When Zr2SnSSe5 (space group P3m1) is calculated with HSE06+D3(BJ), the electron band mass is 0.42 m_e.

When Mn2Sr2OTe2F2 (space group I4/mmm) is calculated with r2SCAN+rVV10, the formation energy from the elements is -2.44 eV/atom.